Simulation summary

[AM05] ordered PbS₀.₁₂₅Te₀.₈₇₅ in P1̄, Sb_{Pb} defect (site 2 of 4), site fraction 1/16 (remark: doubtful: it includes the strain energy of another functional's geometry): substitution energy = 1.34 eV
[HSE06] PtTa (001) surface in Pmma, thickness t = 9.9 Å: work function = 3.90 eV
[r²SCAN] Ni6In2BiSb in P-6m2, neutral In vacancy, 30-atom cell: mean outward shift of the defect site's first shell of neighbours = 0.080 Å, largest shift of a host atom = 0.312 Å
[PBEsol+D3(BJ)] ordered In₀.₆Al₀.₄P₀.₆Sb₀.₄ (010) surface in Cm, thickness t = 4.2 Å: electron affinity = 3.48 eV